Compound; Space group; Method; Result
Sn; I4_1/a; r2SCAN meta-GGA; magnetization M 0.00 μ_B/atom
barium monoferrite (BaFe2S4); -; r2SCAN meta-GGA; "G 17 GPa; elastic modulus 42 GPa"
TiTa2Tc; P4mm; r2SCAN+rVV10; "crystallographic density D_x 12.80 g/cc; energy above the lowest-energy combination of other phases 63 meV/atom; atomization energy per atom 7.33 eV atom⁻¹; DOS at E_F 0.96 per eV per atom"
(NH4)2B4O7·H2O; C2; r2SCAN+rVV10; magnetization M 0.00 μ_B/atom